At the LDA level, a (1 1 0)-oriented surface of PtAg3Zn4 [P4/mmm] (d_slab = 10.2 Å) (remark: doubtful) shows a density of states within about 0.2 eV of the Fermi level of 0.372 states/eV per atom.
At the LDA level, an Ir_{Mg} center in karrooite (magnesium dititanate) (1 of 6 replaced) (remark: doubtful) shows a net spin moment of the cell of 0.001 μB and a largest spin moment on one atom of 0.001 μB.
According to HSE06, a (1 0 1)-oriented surface of Ti4VGe3 [I4/mcm] (d_slab = 4.4 Å) has a computed band gap of 0.00 eV.
At the MACE-MPA-0 (machine-learned potential) level, Pb substituting for Ge in Fe6BGe2 [P-62m] (1 in 6) shows a substitution energy of 2.43 eV.
According to r2SCAN, a Cd_{Au} center (next to 3 Au) in La2Au3Cu [Pmm2] (1 of 12 replaced) has a density of states within about 0.4 eV of the Fermi level of 0.675 states/eV per atom.
According to r2SCAN, the (110) surface of Ti3Co2Cu [P4/mmm] (6.3 Å film) (remark: doubtful) has a computed band gap of 0.00 eV.
At the r2SCAN level, a Nb_{W} center (site 1 of 5) in ordered WGe0.2Si1.8 [I4mm] (with 20% niobium) shows a density of states within about 0.4 eV of the Fermi level of 0.174 states/eV per atom.
At the PBEsol level, a V_{Mo} (q = 0) center in MoPt6Pd [P4/mmm] (32-atom simulation cell, with respect to the elemental phases) (remark: doubtful) shows a formation energy of 1.82 eV.
According to PBEsol, a neutral Ga vacancy in Hf2Pd2Cu2InGa [P-4m2] (32-atom cell, from the pure elements) has a formation energy of 2.89 eV.
According to r2SCAN, Pd4AgHg2 [Immm] has a bulk modulus of 138 GPa.
According to WC, SrFe2ZrO6 [Pmn21] (remark: not the ground state) has a density of states within about 0.4 eV of the Fermi level of 0.573 states/eV per atom, a spin polarisation near the Fermi level of -57.13 % and a largest spin moment on one atom of 2.842 μB.
At the SG4 level, a (100) film of Au3InGaSb (about 8 Å thick (on the ordered crystal's own axes), with Cd for the outermost In) shows a work function of 4.11 eV.